- Mg2CuAs2O8 (P-1), neutral Cu_As defect, periodic cell with 26 atoms: mTASK net spin moment of the cell 4 μB, largest spin moment on one atom 1.016 μB